Calculated properties

[r²SCAN] Y5HfP6 in C2/m: resistivity times mean free path along worst axis = 35.5 ×10⁻¹⁶ Ω m²
[r²SCAN] Nb2AsP in Imm2: resistivity times mean free path along worst axis = 222 ×10⁻¹⁶ Ω m²